First-principles data

* GeO4Si in P3_121, H interstitial defect (H_i), growth conditions giving the lowest defect formation energy: r2SCAN with HSE06 band edges formation energy with Fermi level in mid gap 1.02 eV
* O8Pb2Ti3 in C2/m, vacant Ti site (Vac_Ti), Wyckoff site 4h, x = 0, y = 0.26, z = 0.5, growth conditions giving the lowest defect formation energy: r2SCAN+rVV10 with HSE06 band edges (remark: further charges may be stable) formation energy with Fermi level in mid gap -0.08 eV